First-principles data

crystal  case  method  result
gaseous BEtCl2⁺  doublet, cation of: dichloro(ethyl)borane  ωB97X-D3(BJ)  Hirshfeld atomic charge of B 0.26 e; ethyl group Hirshfeld charge q(Et) 0.43 e; q_Hirshfeld per Cl atom 0.15 e; Hirshfeld spin population on the B atom 0.18; Hirshfeld spin population of the C2H5 ligand 0.58; integrated spin density on each Cl atom (Hirshfeld partitioning) 0.12
gaseous BMe2(OH)⁺  doublet, cation of: hydroxydimethylborane  ωB97X-D3(BJ)  Hirshfeld atomic charge of B 0.35 e; least positive partial charge on a single methyl ligand from Hirshfeld population analysis 0.25 e; highest signed partial charge on one Me ligand (Hirshfeld partitioning) 0.30 e; net Hirshfeld charge of the hydroxide ligand 0.10 e; Hirshfeld spin population on the B atom 0.18; lowest Hirshfeld spin population among the CH3 ligands 0.33
gaseous BH3⁺  doublet, cation of: borane  ωB97X-D3(BJ)  Hirshfeld atomic charge of B 0.57 e; min. signed Hirshfeld charge on one H atom 0.07 e; most positive H net atomic charge by Hirshfeld partitioning 0.18 e; Hirshfeld spin population on the B atom 0.47; lowest Hirshfeld spin population on a single H atom 0.01; maximum Hirshfeld atomic spin population for H 0.26
gaseous BCl2(OPh)⁻  doublet, anion of: dichloro(phenoxy)borane  ωB97X-D3(BJ)  Hirshfeld atomic charge of B -0.04 e; q_Hirshfeld per Cl atom -0.28 e; Hirshfeld charge on the phenoxo ligand -0.40 e; Hirshfeld spin population on the B atom 0.63; lowest Hirshfeld spin population on a single Cl atom 0.10; maximum Hirshfeld atomic spin population for Cl 0.11
gaseous BCl2(Me-amd)  name: dichloro(N,N'-dimethylacetamidinato)borane  ωB97X-D3(BJ)  Hirshfeld atomic charge of B 0.12 e; q_Hirshfeld per Cl atom -0.18 e; Hirshfeld charge on the N,N'-dimethylacetamidinato ligand 0.24 e
gaseous BMe(OtBu)⁻  singlet, anion of: (tert-butoxo)(methyl)boron  ωB97X-D3(BJ)  Hirshfeld atomic charge of B -0.30 e; charge on the methyl ligand from Hirshfeld population analysis -0.30 e; OtBu Hirshfeld charge -0.40 e
gaseous BCl2(OEt)  name: dichloro(ethoxy)borane  ωB97X-D3(BJ)  Hirshfeld atomic charge of B 0.21 e; min. signed Hirshfeld charge on one Cl atom -0.09 e; most positive Cl net atomic charge by Hirshfeld partitioning -0.08 e; net Hirshfeld charge on the ethoxide ligand -0.05 e
gaseous B(GeH3)Cl2⁻  doublet, anion of: dichloro(germyl)borane  ωB97X-D3(BJ)  Hirshfeld atomic charge of B -0.19 e; Hirshfeld charge on the germyl ligand -0.29 e; q_Hirshfeld per Cl atom -0.26 e; Hirshfeld spin population on the B atom 0.60; Hirshfeld spin population on the germyl ligand 0.17; integrated spin density on each Cl atom (Hirshfeld partitioning) 0.11
gaseous BMe2(OSiH3)  name: dimethyl(siloxy)borane  ωB97X-D3(BJ)  Hirshfeld atomic charge of B 0.25 e; net Hirshfeld charge of each methyl (CH3) ligand -0.06 e; Hirshfeld charge on the siloxo ligand -0.13 e
gaseous BH2(NH3)⁻  singlet, in loosely held pieces, anion of: amminedihydridoboron  ωB97X-D3(BJ)  Hirshfeld atomic charge of B -0.01 e
gaseous BMe2(OMe)  name: methoxydimethylborane  ωB97X-D3(BJ)  Hirshfeld atomic charge of B 0.22 e; net Hirshfeld charge of each methyl (CH3) ligand -0.07 e; q_Hirshfeld(OMe) -0.08 e
gaseous BMe3(AsH3)⁻  doublet, in loosely held pieces, anion of: (arsine)trimethylboron  ωB97X-D3(BJ)  Hirshfeld atomic charge of B -0.03 e; Hirshfeld spin population on the B atom 0.14